DFT results

At the r2SCAN+rVV10 level, Ba$_{3}$V$_{2}$S$_{7}$ [P6$_{3}$, hexagonal] shows a 1D u$_{rms}$(Ba) at 0 K of 0.043 Å, a 1D u$_{rms}$(V) at 0 K of 0.044 Å and a 1D u$_{rms}$(S) at 0 K of 0.057 Å. According to r2SCAN+rVV10, MgMnSe$_{2}$ [R3m, rhombohedral] has a 1D u$_{rms}$(Mg) at 298 K of 0.130 Å, a 1D u$_{rms}$(Mn) at 298 K of 0.132 Å and a 1D u$_{rms}$(Se) at 298 K of 0.123 Å. At the r2SCAN meta-GGA level, Mg$_{2}$AuZn$_{3}$ [Fmmm, orthorhombic] shows an Au-site V$_{zz}$ of 21.8 ×10²¹ V/m², a (V$_{xx}$ − V$_{yy}$)/V$_{zz}$ at the Au site of 0.12, an Au quadrupolar coupling magnitude of 289 MHz and a maximum gold nuclear quadrupole resonance (NQR) frequency of 145 MHz. At the r2SCAN meta-GGA level, Ir-193 Moessbauer spectrometry of Fe$_{3}$NiIr$_{4}$ [I4/mmm, tetragonal] shows a quadrupole splitting (QS) at the Ir site of 1.79 mm/s, an Ir-site V$_{zz}$ of 11.3 ×10²¹ V/m² and a (V$_{xx}$ − V$_{yy}$)/V$_{zz}$ at the Ir site of 0.40. At the r2SCAN+rVV10 level, Ir-193 Moessbauer spectrometry of AuIrBr$_{4}$ [C2/c, monoclinic] shows a quadrupole splitting (QS) at the Ir site of 0.81 mm/s, an Ir-site V$_{zz}$ of 5.28 ×10²¹ V/m² and a (V$_{xx}$ − V$_{yy}$)/V$_{zz}$ at the Ir site of 0.01. According to r2SCAN meta-GGA, Ca$_{2}$IrAgC [P4/mmm, tetragonal] has an Ir-site V$_{zz}$ of -89.4 ×10²¹ V/m² and a (V$_{xx}$ − V$_{yy}$)/V$_{zz}$ at the Ir site of 0.00. At the r2SCAN meta-GGA level, Ag$_{2}$MgAsS$_{4}$ [I$\bar{4}$, tetragonal] shows a bulk elastic modulus of 56 GPa. At the HSE06 + spin-orbit coupling level, electron transport in LaHfTaO$_{6}$ [P$\bar{3}$1c, trigonal] shows a peak thermoelectric power factor per relaxation time at room temperature of 18 ×10¹⁰ W/(m K² s), a peak thermoelectric power factor per relaxation time at 600 K of 25 ×10¹⁰ W/(m K² s) and a peak thermoelectric power factor per relaxation time at 900 K of 25 ×10¹⁰ W/(m K² s). According to r2SCAN meta-GGA, Ti5CrMn4 [P4/mmm] has a mean Ti Bader volume of 10.6 Å³, a mean Cr Bader volume of 18.1 Å³ and a mean Mn Bader volume of 17.2 Å³. At the r2SCAN + spin-orbit coupling level, valence-band holes in Sr$_{2}$Zn(OH)$_{6}$ [P2$_{1}$/c, monoclinic] (remark: The holes are so heavy that they may hop rather than move in bands, which the calculation assumes) shows a peak thermoelectric power factor per relaxation time at 600 K of 8.9 ×10¹⁰ W/(m K² s) and a peak thermoelectric power factor per relaxation time at 900 K of 7.5 ×10¹⁰ W/(m K² s). According to r2SCAN meta-GGA, Ir-193 Moessbauer spectrometry of HfTiFe$_{2}$Ir$_{2}$Al$_{2}$ [P$\bar{4}$m2, tetragonal] has a quadrupole splitting (QS) at the Ir site of 0.12 mm/s, an Ir-site V$_{zz}$ of 0.74 ×10²¹ V/m² and a (V$_{xx}$ − V$_{yy}$)/V$_{zz}$ at the Ir site of 0.45. According to r2SCAN meta-GGA, a La$_{2}$Sn$_{5}$ contact to InGaP$_{2}$(001) has a specific interface energy γ$_{i}$ of -0.36 J m⁻². According to HSE06 + spin-orbit coupling, alpha-Ag$_{3}$VO$_{4}$ has a S (undoped, 900 K) of -158 μV/K. At the r2SCAN meta-GGA level, a neutral iron vacancy defect in MnFe$_{6}$Ge$_{6}$ [P6/mmm, hexagonal] (Fe-rich limit) shows a formation energy of the unrelaxed defect of 0.92 eV. According to HSE06 hybrid DFT, a complex of aluminum incorporated on the silicon sublattice and carbon incorporated on the oxygen sublattice in α-quartz SiO$_{2}$ [P3$_{2}$21, trigonal] (remark: Al_Si–C_O(-1) is lower with its parts further apart) has a pair binding energy (energy released on pairing) for Fermi energy at mid-gap of -0.42 eV. At the r2SCAN with HSE06 band edges level, germanium incorporated on the dysprosium sublattice in cubic Dy$_{2}$O$_{3}$ (8a (0, 0, 0), allowed μ$_{i}$ giving the lowest defect ΔH$_{f}$) shows a defect formation energy with E$_{F}$ halfway between the VBM and CBM of 1.36 eV.